DFT results

At the rev-vdW-DF2 level, the reaction MoI4(g) + 2 HCHO(g) → Mo(s) + 2 CO(g) + 4 HI(g) (remark: this method missed its lab check, putting depositions too far uphill) shows an electronic reaction energy of 1.77 eV, a reaction free energy with each gas at 1 bar (200 °C) of -0.50 eV, a reaction free energy with each gas at 1 bar (300 °C) of -0.88 eV and a reaction free energy with each gas at 1 bar (400 °C) of -1.26 eV.